DFT results

Crystal	Symmetry	Theory	Voigt–Reuss–Hill shear modulus [GPa]	VRH-averaged elastic modulus E [GPa]	Elastic constant C11 [GPa]	Elastic constant C12 [GPa]	Elastic constant C13 [GPa]	Elastic constant C33 [GPa]
tetragonal ordered AlP0.6As0.4	#119	GFN1-xTB (tight binding)	34.38	88.44	122.8	30.68	53.84	97.86